* Zr$_3$CaK$_2$O$_8$ in R3m: r²SCAN V$_{zz}$(Ca) 5.26 ×10²¹ V/m², (V$_{xx}$ − V$_{yy}$)/V$_{zz}$ at the Ca site 0.00, absolute value of the nuclear quadrupole coupling constant of calcium 5.19 MHz, maximum calcium nuclear quadrupole resonance (NQR) frequency 1.11 MHz, V$_{zz}$(Zr) 13.3 ×10²¹ V/m², (V$_{xx}$ − V$_{yy}$)/V$_{zz}$ at the Zr site 0.20
* ordered HfSe$_{0.5}$S$_{1.5}$ in P-3m1: r2SCAN+rVV10 V$_{zz}$(Se) 1.27 ×10²¹ V/m², (V$_{xx}$ − V$_{yy}$)/V$_{zz}$ at the Se site 0.00, V$_{zz}$(S) -0.65 ×10²¹ V/m², (V$_{xx}$ − V$_{yy}$)/V$_{zz}$ at the S site 0.65, absolute value of the nuclear quadrupole coupling constant of sulfur 1.09 MHz, maximum sulfur nuclear quadrupole resonance (NQR) frequency 0.580 MHz
* MnMgAsO$_6$ in P-31c: r2SCAN+U V$_{zz}$(O) 6.46 ×10²¹ V/m², (V$_{xx}$ − V$_{yy}$)/V$_{zz}$ at the O site 0.96, absolute value of the nuclear quadrupole coupling constant of oxygen 4.00 MHz, maximum oxygen nuclear quadrupole resonance (NQR) frequency 1.06 MHz
* Cs$_3$GeSe$_3$ in C2/c: r2SCAN+rVV10 V$_{zz}$(Ge) -3.01 ×10²¹ V/m², (V$_{xx}$ − V$_{yy}$)/V$_{zz}$ at the Ge site 0.47, absolute value of the nuclear quadrupole coupling constant of germanium 14.3 MHz, maximum germanium nuclear quadrupole resonance (NQR) frequency 2.34 MHz